1. reaction of adsorbed N$_2$H$_4$ with adsorbed F to give adsorbed NH$_2$NH and adsorbed HF on Mo(110) pre-covered with 10.7 F atoms per nm², 1.12 nm² cell: rev-vdW-DF2 (remark: this method missed its lab check on clean surfaces' barriers; an adsorbed state may be short-lived; the layer has a lower arrangement that the search missed; the layer rearranges into a higher form than its reference, and a lower one may exist) reverse barrier referenced to the products adsorbed separately 0.79 eV
2. the reaction H2* → 2 H* on Ru(0001) precovered with 2.9 tmm per nm², 1.02 nm² cell, tmm: trimethylenemethane: RPBE//rev-vdW-DF2 reverse barrier referenced to the products adsorbed separately 0.53 eV, transition-state energy relative to the gas-phase reactant 0.15 eV, ΔΔE_TS (covered − clean, each vs. gas phase) 0.39 eV
3. Si$_2$H$_6$* → SiH$_3$SiH$_2$* + H* on acac-precovered Rh(111) (1.9 acac/nm²), 1.57 nm² cell, acac: acetylacetonate: RPBE//rev-vdW-DF2 (remark: a bond is so stretched that an adsorbate may be little more than its pieces; an adsorbed state may be short-lived; the saddle is mainly another motion than the bond's breaking) reverse barrier referenced to the products adsorbed separately 4.13 eV